HSE06 (on a learned potential's structures, which DFT didn't relax again where its forces were small, with any size correction from that potential's own relaxations, and in HSE06's lattice) gives HfLa2O5 in No. 62 (ion: O, by: vacancy, directions: 1) (remark: here with no correction for the supercell's size) a migration barrier for O by vacancies along the easiest path, by HSE06 of 0.82 eV.
a learned potential, on a structure that the potential relaxed and DFT didn't predicts that Sc5Lu6BO18 in No. 8 has a volume by a learned potential, on a structure that it relaxed and DFT didn't of 12.34 Å³ per atom, a formation energy by a learned potential, on a structure that it relaxed and DFT didn't of -3.750 eV per atom and an energy above rivals by a learned potential, on a structure that it relaxed and DFT didn't of 157 meV per atom.
r2SCAN predicts that Zr2N2Po in No. 11 has a formation energy of -1.6 eV per atom.
r²SCAN+rVV10 predicts that a (110)-oriented La3CBi surface in No. 221 has a work function of 2.5 eV.
r2SCAN gives In6Ni7Sr in No. 72 (spin polarization neglected) a volume of 17 Å³ per atom.
optB86b-vdW gives Nb2AlLiTeSe3Cl3 in No. 146 a formation energy of -1.2 eV per atom.
r²SCAN, an upper bound predicts that Sc4Sr3O9 in No. 146 has a depth of the polar well of 0.1 meV per atom and a barrier to reversing the polarisation of 0.1 meV per atom.
r2SCAN predicts that NiCo8LaSi4 in No. 140 has a theoretical band gap of 0.0 eV.